1. orthorhombic WCo2 in Immm: WC total magnetic moment per atom 0.26 μB per atom